Computed values

Task: estimate the r²SCAN result for interstitial F at the asymmetric 70° grain boundary (10 -6 -4 1)/(8 -6 -2 -9) in hcp Ru (site ranked 2 of 79 from the most stable by a learned potential, 0.99 solute atoms per nm²).
Answer: shortest fluorine-ruthenium distance 2.18 Å, Bader charge of the F solute -0.73 e and atomic volume of the F solute (Voronoi) 13.6 Å³